Computed values

With r2SCAN+rVV10, we obtain for SrMg2N2 (0001) grown on CsHgF3 (100) an ideal work of separation (W_sep) of 2.34 J m-2, a d_min (film–substrate) of 1.85 angstrom and an interface dipole potential step ΔV of -1.27 eV.

With r2SCAN+rVV10, we obtain for Zr4MoZn3 in P4/mmm a work of adhesion Wad on MgO(001) (r2SCAN+rVV10) of 0.62 J m-2 and a r2SCAN+rVV10 wetting ratio with MgO(001) of 0.17.